Calculated properties

| Compound | Symmetry | Functional | Heat of formation [eV atom⁻¹] |
|---|---|---|---|
| O48 Sb16 Te1 W7 | #1 | r2SCANh | -1.73 |
| NdReBr | R-3m | rev-vdW-DF2 | -0.86 |
| Mg6TiO8 | Fm-3m | r2SCAN meta-GGA | -3.03 |
| Hg3Ga2Sn6I14Br2Cl8 | P-1 | HSE06+D3 | -0.70 |
| Ca4 Ga6 O13 | #217 | HSE06 hybrid DFT | -2.36 |
| Co1 Ni5 Pt5 Ru1 | #47 | r2SCAN meta-GGA | -0.08 |
| SrSc34O6N29 | I4/m | r2SCAN meta-GGA | -2.38 |
| Zn7Be24SnTe32 | P-43m | r2SCANh | -0.47 |
| AlNbTe2I5 | C2/m | r2SCAN+rVV10 | -0.57 |
| Ge4 Ti5 | #62 | r2SCAN meta-GGA | -0.74 |
| Ge3 O8 Pt1 | #34 | r2SCAN meta-GGA | -1.47 |
| CsZr4Ga2Sb2 | Cmmm | r2SCAN meta-GGA | -0.78 |
| Ge1 Te2 Zn1 | #156 | r2SCAN+rVV10 | -0.26 |
| Bi2 Cl1 O4 Y1 | #123 | HSE06 hybrid DFT | -2.06 |
| Sr2Ag2SeSF2 | P4/nmm | r2SCAN+rVV10 | -2.29 |
| PdAuBi3 | Pm | r2SCAN+rVV10 | -0.10 |
| I1 Mo2 Ta1 Te5 | #59 | r2SCAN+rVV10 | -0.33 |
| SnSiO2F4 | Cmme | r2SCAN+rVV10 | -2.75 |
| Al1 Ga4 La2 Lu1 O12 | #142 | r2SCAN meta-GGA | -2.89 |
| Pt1 Zn3 | #8 | r2SCAN meta-GGA | -0.43 |
| Ge2 Mg5 Te2 | #64 | r2SCAN meta-GGA | -0.48 |
| Cu1 O6 Sc3 | #73 | r2SCAN meta-GGA | -2.95 |
| Ac4 Ga2 N5 P1 | #15 | r2SCAN+rVV10 | -1.15 |
| Cl1 Ga1 S1 | #158 | r2SCAN+D4 | -1.07 |